With r²SCAN, we obtain for GdMg₆Pt₃ in P6₃/m, No. 176 a maximum local magnetic moment of 7.12 μ_B, a magnetization of 0.00 T, an absolute DOS spin polarization at E_F of 0.0 % and a lowest energy among non-FM spin configurations, referenced to FM of -5 meV per magnetic atom.
Calculations on Ra2N2(CN2) in C2/m with r²SCAN (remark: the magnetic order is undecided) yield a maximum local magnetic moment of 0.06 μ_B, a magnetization of 0.03 T, an absolute DOS spin polarization at E_F of 20 % and a lowest energy among non-FM spin configurations, referenced to FM of 1 meV per magnetic atom.
With r²SCAN, we obtain for HfMn₃Rh₃Pd in R3m, No. 160 a maximum local magnetic moment of 4.07 μ_B, a magnetization of 1.36 T, an absolute DOS spin polarization at E_F of 36 % and a lowest energy among non-FM spin configurations, referenced to FM of 15.3 meV per magnetic atom.
With r2SCAN+U, we obtain for SrCoGe2O6 in P-31m (remark: the magnetic order is undecided) a maximum local magnetic moment of 2.56 μ_B, a magnetization of 0.27 T and a lowest energy among non-FM spin configurations, referenced to FM of 0.0 meV per magnetic atom.